Calculated properties

Q: What does r2SCAN+rVV10 give for a 4-layer stack of MoSi2N4 in AbBcBbA BcCaCcB CaAbAaC AbBcBbA stacking (site order: bottom to top, uppercase = anion) (remark: not checked against measurements)?
A: The mean electrostatic potential at layer 2's atoms minus layer 1's (from the bottom) is 132.8 mV, the electron transfer upward from layer 1 to layer 2 is -2.64 ×10¹² cm⁻², the mean electrostatic potential at layer 3's atoms minus layer 2's (from the bottom) is 132.1 mV, the electron transfer upward from layer 2 to layer 3 is -2.67 ×10¹² cm⁻², the mean electrostatic potential at layer 4's atoms minus layer 3's (from the bottom) is 126.2 mV and the electron transfer upward from layer 3 to layer 4 is -2.65 ×10¹² cm⁻².

Task: estimate the PBEsol on rescaled r2SCAN geometries result for a freestanding 0.66 nm (100) film of cubic CoSi (P2₁3) (12 atomic planes, top and bottom Co/Si-terminated and truncated 0.87 Å above the next Co/Si plane, ordered O adatoms on the top face at a coverage of 5.2 nm⁻², 300 K, in-plane transport along the better-conducting <100> axis) (remark: not checked against measurements; for the clean film: functionals differ widely on its moments).
Answer: ratio to the clean film's ballistic conductance (along the same crystal direction) 0.801

Task: estimate the rev-vdW-DF2 result for NiCp2 adsorbed on bare Rh(111) (not dissociated, surface concentration 1.01E14 cm-2) (remark: partly dissociated, with a bond stretched by over 18%; the clean slab may have lower forms).
Answer: shortest bond from adsorbate Ni to surface Rh 2.41 Å

Task: estimate the HSE06 on r2SCAN geometries result for a Zn atom (bonded to 4 O; 3.54 Å from the defect) at an O vacancy (charge 0; the missing O was bonded to 2 Ga and 1 Zn; nearest metals Ga at 1.6 Å, Ga at 1.6 Å, Zn at 2.9 Å, Zn at 3.4 Å and Zn at 3.4 Å) in amorphous Ga-Zn mixed oxide with a molar Ga-to-Zn ratio of 1:2 (remark: such values missed their lab check; a learned potential made the glass; includes a lasting rearrangement of the glass).
Answer: quadrupole coupling C_Q of ⁶⁷Zn 36.5 MHz

Task: estimate the DFT (r2SCAN) result for Mn on Zn's site in wurtzite ZnO (P63mc) (net spin 3 μB at charge +2 and 4 μB at charge +1) (remark: one charge would lose its carrier to a band; such barriers missed their lab check, and real ones can be far lower).
Answer: classical capture barrier from the configuration-coordinate curves (hole capture at charge +1) 0.30 eV

Q: What does r2SCAN+rVV10 give for the initially bare AlN(101̄0) surface at HBr coverage of 2.2 nm⁻² (A = 0.93 nm² per surface cell)?
A: The mean Bader charge (added H bonded to 1 N) is 0.40 e and the mean H-N bond length (added H bonded to 1 N) is 1.025 Å.

Task: estimate the r2SCAN+rVV10//rev-vdW-DF2 result for an adlayer of MoCp on Mo/Si-terminated tetragonal MoSi2(110) (lateral cell area: 1.61 nm²) (remark: not checked against measurements; at best metastable in rev-vdW-DF2; a forced packing, past saturation; lies above a mixture of thinner and denser layers in rev-vdW-DF2).
Answer: mean formation energy per adsorbate (5.0 per nm², against Mo(s), CH4(g) and H2(g)) 6.42 eV

Task: estimate the ωB97M-V//ωB97X-D3(BJ) result for the gas-phase ion-pair formation e⁻ + AlMe3(AsH3) → AlMe3⁻ + AsH3⁺ + e⁻ (remark: not checked against measurements).
Answer: thermochemical threshold energy at 0 K 10.20 eV

Q: What does ωB97M-V/SMD//B3LYP-D4 with no outer waters give for the ligand exchange [Co(H₂O)₆]²⁺ + C₂H₄NO₂⁻ ⇄ [Co(C₂H₄NO₂)(H₂O)₄]⁺ + 2 H₂O in aqueous medium (ligand, in any protonation state: glycinate) (remark: this method missed its lab check; the method's mean absolute error on like measurements is 8.1 log units)?
A: The log10 of the binding constant at 25 °C is 13.1 and the standard Gibbs energy of reaction at 25 °C is -75.0 kJ/mol.

Q: What does r2SCAN+rVV10 give for SiF₄ bound to hydroxylated bixbyite-phase Y₂O₃(111), areal density of bridging OH 3.1/nm² (not dissociated, surface concentration 0.52E14 cm-2)?
A: The net Bader charge on the adsorbate is -0.12 e and the vacuum level shift on adsorption is 0.65 eV.

Q: What does rev-vdW-DF2//r2SCAN+rVV10 give for the reaction NH3(g) → NH2* + H* (dissociative adsorption; NH2 goes to the Si atom and H to the C atom) at an atom of a step's edge and a top atom bonded to it (bare Si and bare C) on 4H-polytype SiC, (0001̄) surface with bilayer steps, remaining dangling bonds terminated by H (lateral cell area of 2.62 nm²) (remark: r2SCAN+rVV10 missed its lab check on barriers)?
A: The activation barrier (from the adsorbed state) is 0.51 eV, the transition-state energy (relative to the separated reactants) is -0.78 eV and the reverse barrier is 2.32 eV.

Task: estimate the r2SCAN+rVV10 result for magnesium- and titanium-codoped wurtzite AlN, with 8.33% and 8.33% of cation sites occupied, respectively ((0001) film, +2% epitaxial strain, one Al₄₀Mg₄Ti₄N₄₈ SQS supercell).
Answer: mean Born effective charge of Al (perpendicular to c) 2.59 e, mean Born effective charge of Al (along c) 2.78 e, mean Born effective charge of Mg (perpendicular to c) 1.82 e, mean Born effective charge of Mg (along c) 2.15 e, mean Born effective charge of Ti (perpendicular to c) 3.40 e and mean Born effective charge of Ti (along c) 3.95 e

Task: estimate the DFT (r2SCAN) result for an In atom (neighbours O at 2.15, 2.21, 2.22, 2.34 and 2.48 Å; H at 1.86 Å; nearest metal Zn at 3.12 Å; 1.86 Å from the defect) at an O vacancy holding one H (charge +1; as H on metal; the missing O was bonded to 3 In and 1 Zn; nearest metals In at 2.0 Å, In at 2.2 Å, Zn at 2.2 Å, In at 2.7 Å and In at 3.5 Å) in amorphous In-Ga-Zn oxide (In:Ga:Zn = 5:1:3) (remark: not checked against measurements; a learned potential made the glass; without the cell's charged background, about 0.2 eV higher per unit of positive charge; with the core hole its sign may differ).
Answer: initial-state In 1s binding-energy shift (relative to its element's mean in the defect-free film) 0.62 eV and initial-state In 1s binding-energy shift (relative to the same atom without the defect) 0.28 eV

Q: What does CCSD(T)//PBE0-D3(BJ) give for the gas-phase reaction HfCl3(OEt) → HfCl2(OEt) + Cl (remark: not checked against measurements)?
A: The bond dissociation enthalpy at 298 K is 508.7 kJ/mol.

Q: What does ωB97M-V//r2SCAN+rVV10 give for the reaction [C11H19O2]* + HfCp(NMe2)3 → NMe2* + [C11H19O2]Hf(C5H5)(NMe2)2* (HfCp(NMe2)3 = (cyclopentadienyl)tris(dimethylamido)hafnium) at a full inhibitor layer of 2,2,6,6-tetramethyl-3,5-heptanedione (enol) (bound by Hthd + OH* → C11H19O2* + H2O; 1.7 per nm²), less one molecule per cell, on amorphous HfO2 with 6.7 OH per nm² (1.19 nm² cell) (remark: not checked against measurements; from a constrained structure, not a true saddle; one patch of a glass that a learned potential made)?
A: The transition-state energy (relative to the separated reactants) is 1.36 eV and the activation barrier (from the adsorbed state) is 2.68 eV.

Task: estimate the HSE06 on r2SCAN geometries result for an In atom (bonded to 6 O at 2.07 to 2.27 Å) in amorphous In-Ga mixed oxide with a molar In-to-Ga ratio of 3:1 (quenched structure 4, no defects) (remark: such values missed their lab check, which had only other elements; a learned potential made the glass).
Answer: quadrupole coupling C_Q of ¹¹⁵In -227 MHz